Computed values

Formula  Space group  Functional  Result
rhombohedral MgHfSe3  R-3, rhombohedral  GLLB-SC  reciprocal of the direction-averaged inverse hole effective mass 0.449 m_0
BaZnAg3  I4mm  DFT-HSE06  lowest zone-center optical phonon frequency (negative if imaginary) 25.57 cm-1
trigonal In3Al3As2Sb4  P3m1, trigonal  optB88-vdW  E_f -0.20 eV atom⁻¹
cubic yttrium niobate  F-43m, cubic  DFT-r2SCAN  static k value 4.0